N-decorated O vacancy near the interface of amorphous Al2O3 on amorphous In3GaZn2O8 (2.6 Å into the amorphous In3GaZn2O8 from interface 1) was studied in TASK (remark: one site in one model; the glass itself may hold the carrier; the defect moves or rebonds away from this site; includes a wider rearrangement of the stack; an unsure charge correction; the same calculation in HSE06 missed its lab check), where its transition level above valence band of amorphous In3GaZn2O8 (+5/+4) equals 0.98 eV.
N-decorated O vacancy near the interface of amorphous HfO2 on amorphous In3GaZn2O8 (0.5 Å into the amorphous In3GaZn2O8 from interface 2) was studied in TASK (remark: one site in one model; the glass itself may hold the carrier; includes a wider rearrangement of the stack; the same calculation in HSE06 missed its lab check), where its transition level above valence band of amorphous In3GaZn2O8 (+4/+1) equals 0.56 eV.